tetragonal CdZnGe2P4 in #82 by r2SCAN → minimum Ge–P interatomic distance 2.33 Å, minimum Zn–P interatomic distance 2.39 Å, minimum Cd–P interatomic distance 2.53 Å
monoclinic MgSb2Se4 in #12, at T = 300 K by r²SCAN+rVV10 → lattice thermal conductivity along the a axis within a single 100 nm grain 1.1 W/m-K, lattice thermal conductivity along the b axis within a single 100 nm grain 3.0 W/m-K, grain-interior phonon thermal conductivity parallel to c at 100 nm grain size 0.69 W/m-K
beta-FeSi2, at T = 300 K by r2SCAN → cutoff frequency for 50% of the phonon heat transport 137 1/cm, cutoff frequency for 90% of the phonon heat transport 297 1/cm
monoclinic Ca4Ta2O9 in #14 by HSE06 → high-frequency dielectric constant 3.78, index of refraction (n) 1.94, birefringence Δn 0.037, normal-incidence reflectivity from ε_∞ 0.103, electronic polarizability 21.9 Å³ per formula unit
cubic RhF3 in #227 by r2SCAN → strongest infrared line wavenumber 559 1/cm, integrated IR intensity (strongest peak) 987 km/mol, ΣI_IR 1016 km/mol, highest LO frequency of the IR-active modes 616 1/cm
tetragonal YNiBC in #129, electrons by r²SCAN + SOC (remark: The undoped crystal's own electrons and holes change the coefficient by 10 μV/K or more up to 10²¹ per cm³ at 300 K, up to 10²¹ at 600 K and up to 10²¹ at 900 K, and the second set's often at heavier doping and lower temperature too. Those values hang on the overlap, and on giving electrons and holes the same relaxation time. r2SCAN can close a real gap. HSE06 gives these bands no gap) → Seebeck coefficient α for a doping density of 1e+18/cm³ at 600 K -9 μV/K, Seebeck coefficient α for a doping density of 1e+19/cm³ at 600 K -9 μV/K, Seebeck coefficient α for a doping density of 1e+20/cm³ at 600 K -8 μV/K, Seebeck coefficient α for a doping density of 1e+21/cm³ at 600 K -8 μV/K
Ba2SnTe2S2 in P21/m by r²SCAN+rVV10 → atomic volume 33.2 Å³ per atom
rhombohedral NaCd2Zn2P3 in #166 by r2SCAN (remark: without LO-TO splitting) → maximum zone-center phonon frequency (no LO-TO splitting) 319 1/cm